DFT results

Compound & Symmetry & Case & Method & Remark & Result \\
\hline
diamond cubic Si & Fd-3m & Sb on Si's site next to interstitial C, charge +1, Cs symmetry, local vibrational mode: the highest of 3 & HSE06 at r2SCAN's lattice & - & harmonic frequency calculated in the 64-atom host supercell with one k-point 1012 cm^-1 \\
α-cristobalite SiO2(101) with 4.9 Si-CH3 per nm² & - & band of the symmetric C-H stretch of CH3 bonded to Si (8 modes per cell), 1.6 nm² cell & r2SCAN+rVV10 & such values missed their lab check in r2SCAN+rVV10 & intensity-weighted band center in the harmonic approximation 3029 cm^-1; Morse-corrected vibrational frequency 2903 cm^-1; harmonic wavenumber with deuterium substituted for hydrogen 2177 cm^-1 \\
hydroxyl-terminated monoclinic HfO$_{2}$(-111) with 2.3 terminal and 2.3 bridged OH per nm² & - & band of the O-H stretch of weakly hydrogen-bonded OH bonded to Hf (the higher in wavenumber of 2 such; one mode per cell) at the reacting site after the step O-H* + HfI4 → O-HfI3* + HI, 1.3 nm² cell & r2SCAN+rVV10 & such values missed their lab check in r2SCAN+rVV10; the product may have lower forms & harmonic frequency ω 3756 cm^-1; harmonic wavenumber with deuterium substituted for hydrogen 2734 cm^-1 \\
(0001) face of beta-Si$_{3}$N$_{4}$ carrying 6.0 NH$_{2}$ sites and 6.0 NH sites per nm² & - & band of the wag of NH2 bonded to Hf and Si (mixed with the twist of NH2 bonded to Hf and Si; the higher in wavenumber of 2 such; one mode per cell) at the reacting site after the step N-HfCl3* + NH3 → N-HfCl2(NH2)* + HCl (earlier: HfCl4 binds at N-H and loses Cl as HCl), 1.5 nm² cell & r2SCAN+rVV10 & such values missed their lab check in r2SCAN+rVV10; the product may have lower forms & harmonic frequency ω 1017 cm^-1 \\